Computed values

Compound, Case, Theory, Remark, Result
"SiHCl3 adsorbed on fluorinated monoclinic ZrO2(-111), with 18.0 F per nm²", "coverage 0.75 per nm², intact", r2SCAN+rVV10, "the surface is metastable, as it has a lower form", shortest bond from adsorbate Cl to surface Zr 3.46 Å; largest change in Si-Cl bond length on adsorption 0.030 Å; largest change in Si-H bond length on adsorption -0.004 Å
HCl adsorbed on Si-terminated ZrSi2(021) (axes c < a < b), -, rev-vdW-DF2, "some starts fell apart, so it may be short-lived", shortest bond from adsorbate Cl to surface Zr 2.88 Å; Cl-H bond length within the adsorbate 1.31 Å
adsorbed HCl on clean ZrN(100), "coverage 0.73 per nm², reacted: split into Cl (on Zr) and H (on Zr), 1 Cl-H bond opened", vdW-DF2, -, shortest bond from adsorbate Cl to surface Zr 2.51 Å